ZnLiSiPN4 (Pc) by r²SCAN+rVV10 -> frequency of ¹⁴N's highest NQR line 2.091 MHz